DFT results

Q: What does r2SCAN+rVV10 give for triclinic ZrS2IBr (P-1)?
A: The enthalpy of formation is -1.24 eV/atom.

Task: estimate the r²SCAN result for tetragonal AlGaCdS4 (I-4).
Answer: enthalpy of formation -1.00 eV/atom

Task: estimate the r2SCAN+rVV10 result for triclinic ReTe2Cl12 (P-1).
Answer: enthalpy of formation -0.85 eV/atom

Q: What does r2SCAN+U give for Mn3Cr3Nb2O16 (P1)?
A: The enthalpy of formation is -2.24 eV/atom.

Q: What does r²SCAN give for tetragonal AlKH4 (I41/a)?
A: The enthalpy of formation is -0.27 eV/atom.
As measured, AlKH4 (Pnma) has a formation enthalpy of -183.7 kJ/mol, or -0.3173 eV/atom (single crystal, 298 K).

Task: estimate the r²SCAN result for monoclinic TiCr2Na2S6 (C2/m).
Answer: enthalpy of formation -1.34 eV/atom

Q: What does r²SCAN give for monoclinic Au3AgSr2 (Cm)?
A: The enthalpy of formation is -0.69 eV/atom.

Task: estimate the r²SCAN result for rhombohedral TcZnF6 (R-3).
Answer: enthalpy of formation -2.52 eV/atom

Q: What does r²SCAN give for tetragonal Ir4Zr3Li (I4/mmm)?
A: The enthalpy of formation is -0.81 eV/atom.

Q: What does r2SCAN+rVV10 give for hexagonal InTe (P63/mmc)?
A: The enthalpy of formation is -0.38 eV/atom.
In the lab, InTe (I4/mcm) shows a formation enthalpy of -17.2 kcal/mol (298 K).

Q: What does r2SCAN+U give for CrO(SO4) (Pnma)?
A: The enthalpy of formation is -1.69 eV/atom.

Task: estimate the r²SCAN result for Ca2MgNi9 (R-3m).
Answer: enthalpy of formation -0.06 eV/atom